Calculated properties

We ran DFT-LDA on the (110) surface plane of tetrataenite (FeNi) (thickness t = 3.5 Å) and found that its electron work function is 4.6 eV.